Calculated properties

## amorphous In-Zn oxide (In:Zn = 5:1), O atom (bonded to 3 In and 1 Zn; 3.63 Å from the defect) at an O vacancy (charge 0; the missing O was bonded to 2 In and 2 Zn; nearest metals In at 1.6 Å, Zn at 1.9 Å, In at 2.2 Å, Zn at 2.7 Å and In at 3.8 Å)
r2SCAN results
remark: not checked against measurements; a learned potential made the glass; it may ionize in a larger cell; with the core hole its sign may differ
initial-state O 1s binding-energy shift (relative to its element's mean in the defect-free film): 0.09 eV
initial-state O 1s binding-energy shift (relative to the same atom without the defect): 0.06 eV

## amorphous In-Ga-Zn oxide (In:Ga:Zn = 1:3:2), O atom (bonded to 2 Ga and 1 Zn; 3.05 Å from the defect) at an O vacancy (charge 0; the missing O was bonded to 1 In and 2 Zn; nearest metals Zn at 1.8 Å, In at 1.8 Å, Zn at 1.8 Å, In at 3.4 Å and In at 3.4 Å)
r2SCAN results
remark: not checked against measurements; a learned potential made the glass; with the core hole its sign may differ
initial-state O 1s binding-energy shift (relative to its element's mean in the defect-free film): 0.24 eV
initial-state O 1s binding-energy shift (relative to the same atom without the defect): 0.17 eV

## amorphous In-Ga-O with In:Ga = 1:1, O atom (bonded to 1 In and 2 Ga; 3.46 Å from the defect) at an O vacancy with one H 2.1 Å away (charge -1; as H on metal; the missing O was bonded to 1 In and 2 Ga; the metals nearest to the vacant site are Ga at 1.4 Å, In at 1.7 Å, Ga at 2.5 Å, Ga at 3.4 Å and Ga at 3.4 Å)
r2SCAN results
remark: not checked against measurements; a learned potential made the glass; the structure isn't a minimum in HSE06; metals trap two of the electrons, and in HSE06 such forms are almost never as stable as charge +1; without the cell's charged background, about 0.2 eV higher per unit of positive charge; with the core hole its sign may differ
initial-state O 1s binding-energy shift (relative to its element's mean in the defect-free film): 0.06 eV
initial-state O 1s binding-energy shift (relative to the same atom without the defect): -0.30 eV

## amorphous InGaZnO4, O atom (bonded to 1 In and 2 Ga; 2.92 Å from the defect) at an O vacancy holding one H (charge -1; as H on metal; the missing O was bonded to 1 Ga and 3 Zn; nearest metals Zn at 1.6 Å, Zn at 1.8 Å, Ga at 1.9 Å, Zn at 2.0 Å and In at 3.4 Å)
r2SCAN results
remark: not checked against measurements; a learned potential made the glass; metals trap two of the electrons, and in HSE06 such forms are almost never as stable as charge +1; without the cell's charged background, about 0.2 eV higher per unit of positive charge; with the core hole its sign may differ
initial-state O 1s binding-energy shift (relative to its element's mean in the defect-free film): -0.28 eV
initial-state O 1s binding-energy shift (relative to the same atom without the defect): 0.02 eV

## amorphous In-Ga-Zn-O (In:Ga:Zn = 1:4:1), O atom (bonded to 2 Ga and 1 Zn; 3.25 Å from the defect) at an O vacancy (charge +2; the missing O was bonded to 3 Ga; nearest metals Ga at 1.7 Å, Ga at 2.3 Å, Ga at 2.3 Å, Ga at 3.4 Å and Ga at 3.6 Å)
r2SCAN results
remark: not checked against measurements; a learned potential made the glass; without the cell's charged background, about 0.2 eV higher per unit of positive charge; with the core hole its sign may differ
initial-state O 1s binding-energy shift (relative to its element's mean in the defect-free film): -0.33 eV
initial-state O 1s binding-energy shift (relative to the same atom without the defect): 0.18 eV

## amorphous In-Ga-Zn-O (In:Ga:Zn = 2:3:1), O atom (bonded to 2 In, 1 Ga and 1 Zn; 3.71 Å from the defect) at interstitial H (charge +1; as a hydroxyl; nearest metals Ga at 2.5 Å, Ga at 2.6 Å, Ga at 2.6 Å, Zn at 2.7 Å and In at 2.8 Å)
r2SCAN results
remark: not checked against measurements; a learned potential made the glass; without the cell's charged background, about 0.2 eV higher per unit of positive charge; with the core hole its sign may differ
initial-state O 1s binding-energy shift (relative to its element's mean in the defect-free film): -0.06 eV
initial-state O 1s binding-energy shift (relative to the same atom without the defect): -0.29 eV

## amorphous In-Ga-Zn-O (In:Ga:Zn = 2:1:3), O atom (bonded to 1 In and 2 Zn; 3.29 Å from the defect) at interstitial H (charge -1; as a hydroxyl; nearest metals Zn at 2.5 Å, Ga at 2.7 Å, Zn at 2.7 Å, In at 2.9 Å and In at 2.9 Å)
r2SCAN results
remark: not checked against measurements; a learned potential made the glass; it may ionize in a larger cell; metals trap two of the electrons, and in HSE06 such forms are almost never as stable as charge +1; includes a lasting rearrangement of the glass; without the cell's charged background, about 0.2 eV higher per unit of positive charge; with the core hole its sign may differ
initial-state O 1s binding-energy shift (relative to its element's mean in the defect-free film): -0.47 eV
initial-state O 1s binding-energy shift (relative to the same atom without the defect): -0.19 eV

## amorphous In-Ga-Zn-O (In:Ga:Zn = 10:1:1), O atom (bonded to 2 In and 1 Zn; 3.60 Å from the defect) at an O vacancy holding one H (charge +1; as H on metal; the missing O was bonded to 2 In and 1 Ga; nearest metals In at 1.8 Å, In at 2.2 Å, Ga at 2.8 Å, In at 3.2 Å and In at 3.6 Å)
r2SCAN results
remark: not checked against measurements; a learned potential made the glass; without the cell's charged background, about 0.2 eV higher per unit of positive charge; with the core hole its sign may differ
initial-state O 1s binding-energy shift (relative to its element's mean in the defect-free film): -0.61 eV
initial-state O 1s binding-energy shift (relative to the same atom without the defect): 0.05 eV